At the the bands' velocities (r²SCAN, with PBEsol's spin-orbit correction) level, zirconium thallium carbide (Zr2TlC) (No. 166) (spin-orbit: if heavy) shows a plasma energy ħω_p (r2SCAN) of 4.03 eV. According to the bands' velocities (r²SCAN, with PBEsol's spin-orbit correction), KAg3Au2 (P6/mmm) (spin-orbit: if heavy) has a plasma energy ħω_p (r2SCAN) of 5.86 eV. At the the bands' velocities (r²SCAN, with PBEsol's spin-orbit correction) level, magnesium titanium tungsten nitride (Mg2Ti3WN6) (No. 160) (spin-orbit: if heavy) shows a plasma energy ħω_p (r2SCAN) of 2.79 eV. According to the bands' velocities (r²SCAN, with PBEsol's spin-orbit correction), the Sc-Pd-Au compound Sc3Pd7Au2 (No. 65) (spin-orbit: if heavy) has a plasma energy ħω_p (r2SCAN) of 3.59 eV. According to r²SCAN, dysprosium nickel copper silicide (DyNiCuSi2) (No. 129) has a plasma energy ħω_p (r2SCAN) of 5.33 eV, a 300 K resistivity of 8-nm-wide square nanowires calculated with the r²SCAN functional of 20.7 μΩ cm, a phonon-limited resistivity at 77 K from the Ziman formula (r2SCAN) of 1.44 μΩ cm, a τ_Drude (300 K, r2SCAN) of 15.4 fs, a phonon-limited temperature coefficient of resistivity α (r2SCAN, 300 K) of 0.385 % per K and a resistivity ratio of the least conductive to the most conductive direction at the r2SCAN level of 2.76. According to r²SCAN, calcium zinc aluminum germanide (CaZn2Al2Ge2) (No. 187) has a plasma energy ħω_p (r2SCAN) of 2.84 eV, a 300 K resistivity of 8-nm-wide square nanowires calculated with the r²SCAN functional of 46.7 μΩ cm, a phonon-limited resistivity at 77 K from the Ziman formula (r2SCAN) of 3.57 μΩ cm, a τ_Drude (300 K, r2SCAN) of 27.7 fs, a phonon-limited temperature coefficient of resistivity α (r2SCAN, 300 K) of 0.363 % per K and a resistivity anisotropy ρ_max/ρ_min of 6.17. At the the bands' velocities (r²SCAN, with PBEsol's spin-orbit correction) level, the Ti-Cu-Bi compound Ti5CuBi3 (No. 193) shows a plasma energy ħω_p (r2SCAN) of 2.50 eV. At the r²SCAN level, scandium hafnium nitride (ScHf5N5) (No. 12) shows a plasma energy ħω_p (r2SCAN) of 4.12 eV, a 300 K resistivity of 8-nm-wide square nanowires calculated with the r²SCAN functional of 48.7 μΩ cm, a phonon-limited resistivity at 77 K from the Ziman formula (r2SCAN) of 4.10 μΩ cm, a τ_Drude (300 K, r2SCAN) of 8.3 fs, a phonon-limited temperature coefficient of resistivity α (r2SCAN, 300 K) of 0.426 % per K and a resistivity ratio of the least conductive to the most conductive direction at the r2SCAN level of 1.33.